{"formula": "aluminum antimonide", "sg": "F4̄3m, No. 216", "case": "Al knock-on, primary knock-on atom with 4 bonds to Sb, initial kinetic energy 17.2 eV, directed along [1 1 0.17], 28° from head-on with a bonded neighbor, aimed 0.5 Å wide of the Al atom 4.3 Å ahead, one 144-atom simulation at 0 K", "xc": "r2SCAN molecular dynamics", "number of vacant Al sites left": 1, "number of vacant Sb sites left": 0.00, "number of atoms left out of place (interstitial, shifted or on another element's site)": 1, "number of atoms that took a like atom's site": 0.00, "final distance of the struck atom from its site [Å]": 6.6}